Computed values

When AsPdSe (Pbcn) is calculated with r2SCAN+rVV10, the shear modulus is 26 GPa and the Young's modulus is 69 GPa.

When MgPtSn (P-62m) is calculated with r²SCAN, the shear modulus is 35 GPa and the Young's modulus is 93 GPa.